Computed values

Within PET-OMat-S (machine-learned potential), SnZrSe₄ (I4̄) (remark: without LO-TO splitting) is found to have a highest Γ-point phonon frequency of 255 1/cm.